First-principles data

Compound, Space group, Method, Result
FePt₁₅Zn₄, "P4/mmm, tetragonal", r²SCAN, density of states at the Fermi energy including spin-orbit interaction 0.85 per eV per atom; cohesive energy with SOC 4.72 eV per atom
TaNi₂Ir, "P4/mmm, tetragonal", r²SCAN, density of states at the Fermi energy including spin-orbit interaction 0.22 per eV per atom; cohesive energy with SOC 6.23 eV per atom
LaCoSn, "C2/m, monoclinic", r²SCAN, density of states at the Fermi energy including spin-orbit interaction 0.47 per eV per atom
CaLaIr₂Al, "Imm2, orthorhombic", r²SCAN, density of states at the Fermi energy including spin-orbit interaction 0.52 per eV per atom; cohesive energy with SOC 5.24 eV per atom